Simulation summary

1. hexagonal BN, complex of antisite B on the N sublattice and antisite B on the N sublattice (B_N–B_N), at the measured lattice, charge +1, spin 1/2, about Cs symmetry, nucleus: B with 4 B at 1.56 to 1.81 Å, part of the defect and with the most spin, mean of 2 alike: HSE06 ¹¹B quadrupolar coupling constant CQ 4.38 MHz, quadrupolar asymmetry parameter ηQ 0.86, N↑ − N↓ in the atom's Voronoi cell 0.251 electrons, Ns↑ − Ns↓ in the atom's PAW sphere 0.008 electrons, Np↑ − Np↓ in the atom's PAW sphere 0.118 electrons